rev-vdW-DF2 run on breakdown of CCHO already adsorbed on ruthenium (0001) into HCO* and adsorbed C (remark: not checked against measurements) finished: reaction energy with each species adsorbed separately = -0.06 eV